First-principles data

Compound & Symmetry & Case & Method & Remark & Formation energy [eV] \\
\hline
BaMnIrAs2 & No. 119 & neutral vacant Ba site (Va_Ba), 25-atom cell, from the pure elements & r2SCAN meta-GGA & not the ground state & 2.81 \\